{"compound": "NiCaSi2", "space_group": "Cmcm", "system": "(0 0 1) surface, 5.8 Å thick layer", "method": "mBEEF", "work function φ [eV]": 4.12}
{"compound": "BaSr2Cd6N6", "space_group": "P-31m", "method": "DFT-PBEsol", "ΔH_mix relative to SrCd2N2 (P-3m1) and BaCd2N2 (P-3m1) [meV/atom]": 7.631}
{"compound": "Al4CuCo3", "space_group": "P4/mmm", "system": "neutral Al monovacancy (13-fold site), 32-atom cell, μi = μi(pure element)", "method": "WC", "remark": "doubtful: it includes the strain energy of another functional's geometry", "formation energy E_f [eV]": 2.60}
{"compound": "Sc4Pd2AgIn", "space_group": "R-3m", "system": "(10-10) surface, 6.8 Å film", "method": "N12", "remark": "doubtful: it includes the strain energy of another functional's geometry", "surface energy γ [J/m2]": 1.40}
{"compound": "Ga7Cu2Sr3", "space_group": "C2/m", "method": "DFT-HSE06", "average DOS within approximately ±0.4 eV of the Fermi level [states/eV per atom]": 0.323}
{"compound": "Al3Ni2CoRu2", "space_group": "R3m", "system": "neutral Co antisite on the Ru site (8-fold site), 32 atoms/cell", "method": "r²SCAN+rVV10", "average DOS within approximately ±0.4 eV of the Fermi level [states/eV per atom]": 0.532, "spin polarization near the Fermi level [%]": -38.21, "net spin magnetization integrated over the cell [μ_B]": 12.33, "largest local spin magnetic moment μ_spin [μ_B]": 2.174}
{"compound": "zircon-type holmium orthovanadate", "method": "DFT-PBEsol", "largest local spin magnetic moment μ_spin [μ_B]": 3.873}
{"compound": "PdNiPt4Ir6", "space_group": "P-1", "method": "SevenNet-l3i5 (machine-learned potential)", "transverse wave speed cT in a polycrystalline solid [km/s]": 2.103, "Debye temperature from elastic constants [K]": 287.8}
{"compound": "Mo4W3Ta4", "space_group": "C2/m", "system": "(1 0 0) surface, 14.3 Å thick layer", "method": "DFT-PBEsol", "surface energy γ [J/m2]": 3.43}
{"compound": "HfMoAs", "space_group": "P31m", "system": "neutral Mo vacancy, 27-atom cell", "method": "DFT-PBEsol", "average DOS within approximately ±0.4 eV of the Fermi level [states/eV per atom]": 0.498}
{"compound": "Al8Mn4ScHf", "space_group": "P4/mmm", "method": "DFT-PBEsol", "atomic volume [Å³/atom]": 14.7}
{"compound": "copper niobate (CuNb2O6)", "space_group": "P-1", "method": "DFT-PBEsol", "remark": "not the ground state", "calculated gap between the highest occupied and lowest unoccupied levels [eV]": 0.165}
{"compound": "Cu2CaS2", "space_group": "P-3m1", "system": "(11-20) surface, 3.8 Å thick layer", "method": "r²SCAN+D4", "surface energy γ [J/m2]": 0.73}
{"compound": "antimony tritelluride (Sb2Te3)", "system": "nanosheet", "method": "HISS", "ionisation energy [eV]": 5.41}
{"compound": "Co3Si", "space_group": "P63/mmc", "system": "Al replacing Si, substitution level 1/6", "method": "DFT-r2SCAN", "average DOS within approximately ±0.4 eV of the Fermi level [states/eV per atom]": 0.908, "spin polarization near the Fermi level [%]": -60.96, "net spin magnetization integrated over the cell [μ_B]": 23.57, "largest local spin magnetic moment μ_spin [μ_B]": 1.436}
{"compound": "CdAg3KC6N6", "space_group": "P312", "system": "neutral H in an interstitial position, 34 atoms/cell", "method": "DFT-r2SCAN", "remark": "doubtful: it relaxed to a cell whose proportions differ from the given one's by over 8%", "calculated widest band gap in the vicinity of the Fermi level [eV]": 1.606, "calculated gap between the highest occupied and lowest unoccupied levels [eV]": 0.679}
{"compound": "Hf3RhCu2", "system": "(110) film, about 9 Å thick ({110} on the underlying cubic axes), with Ni for the outermost Cu", "method": "HSE03", "calculated Eg [eV]": 0.00}
{"compound": "Al6Co3RhRu2", "space_group": "Pm", "system": "neutral Co monovacancy (site 1 of 3), 36 atoms/cell", "method": "DFT-r2SCAN", "average DOS within approximately ±0.4 eV of the Fermi level [states/eV per atom]": 0.350}
{"compound": "SnPb4Se2Te3", "space_group": "Cm", "system": "(0 1 0) surface, 8.9 Å thick layer", "method": "HSEsol", "CBM depth below vacuum [eV]": 3.61}
{"compound": "NbZr2Te6", "space_group": "C2/m", "system": "nanosheet, number of layers: 2", "method": "r²SCAN+D3(BJ)", "work function φ [eV]": 4.83}
{"compound": "L12 InAg3", "system": "Ta replacing Ag, substitution level 1/24", "method": "DFT-HSE06", "remark": "doubtful", "energy of substitution [eV]": 1.60}
{"compound": "ordered Ga0.25Al0.75As", "space_group": "Cm", "system": "B replacing Ga (site 1 of 2), substitution level 1/4", "method": "DFT (LDA)", "remark": "doubtful: it includes the strain energy of another functional's geometry", "energy of substitution [eV]": 1.71}
{"compound": "Ca2Pd3", "space_group": "P4/mbm", "system": "(101) surface, 10.7 Å film", "method": "DFT-r2SCAN", "average DOS within approximately ±0.2 eV of the Fermi level [states/eV per atom]": 0.356}
{"compound": "vanadium mononitride (VN)", "space_group": "I41md", "system": "(1 1 0) surface, 5.6 Å thick layer", "method": "DFT-HSE06", "calculated Eg^dir [eV]": 0.908}
{"compound": "VBa2S4", "space_group": "I4/mmm", "system": "(1 0 0) surface, 11.5 Å thick layer", "method": "DFT-HSE06", "work function φ [eV]": 4.65}
{"compound": "Bi3YC6N12", "space_group": "R3", "method": "DFT-PBEsol", "me* [m₀]": 0.81}
{"compound": "AgCo3", "space_group": "Pmmn", "method": "DFT (LDA)", "total magnetic moment per atom [μB per atom]": 1.24}
{"compound": "WZrMn2O8", "space_group": "Cmmm", "system": "(0 1 0) surface, 10.5 Å thick layer", "method": "DFT-HSE06", "remark": "not the ground state", "largest local spin magnetic moment μ_spin [μ_B]": 3.543}
{"compound": "Pd5Te", "space_group": "C2/m", "method": "vdW-DF-cx", "average DOS within approximately ±0.4 eV of the Fermi level [states/eV per atom]": 0.634}
{"compound": "Rh2SrB2N", "space_group": "I4/mmm", "system": "neutral N monovacancy, 30-atom cell, μi = μi(pure element)", "method": "r²SCAN+SOC", "formation energy E_f [eV]": 1.54}
{"compound": "CoRu5MoTa", "space_group": "I4mm", "method": "DFT-PBEsol", "calculated Eg [eV]": 0.00}
{"compound": "vanadium aluminum carbide MAX phase", "space_group": "P63/mmc", "system": "Si replacing C, substitution level 1/8", "method": "LAK", "average DOS within approximately ±0.4 eV of the Fermi level [states/eV per atom]": 0.576}